First-principles data

We ran HSE12 on the Sc-Rh-Au compound ScRhAu₂ [I4/mmm] and found that its density of states within about 0.2 eV of the Fermi energy is 0.218 states/eV per atom and its ⟨vF⟩ is 6.374 10⁵ m/s.
We ran HSE06 on a neutral Cu-on-Ag antisite in NiAgCu5 [I4mm] (35-atom cell, from the pure elements) (remark: doubtful: it includes the strain energy of another functional's geometry) and found that its defect formation enthalpy ΔHf is -0.37 eV.
When the point defect Ba_{K} in cesium potassium oxide CsKO₂ [C2/c] (on 1 of 8 sublattice sites) is calculated with LDA (remark: doubtful), the total magnetization of the cell is 0.000 Bohr magnetons and the maximum atom-resolved spin moment is 0.000 Bohr magnetons.
When the (0 1 0) surface of aluminum telluride Al₂Te₃ [Cc] (film 6.3 angstroms in thickness) is calculated with PBEsol, the ionization energy is 5.13 eV.
We ran r2SCAN+D3(BJ) on a sheet of Hf₂SnS₅Se [Cm] (2-layer slab) and found that its cleavage energy is 0.32 J/m^2.
When a vanadium substitutional in Al [I4/mmm] (on 1 of 36 sublattice sites) is calculated with HISS, the density of states within about 0.4 eV of the Fermi energy is 0.335 states/eV per atom.
We ran PBEsol on the (0 0 1) surface of Mg₃SSe₂ [Immm] (film 11.4 angstroms in thickness) and found that its ionization energy is 5.02 eV.
We ran HISS on the (010) surface of CdZnS2 [Cm] (3.9 Å film) and found that its E_vac − E_CBM is 3.18 eV.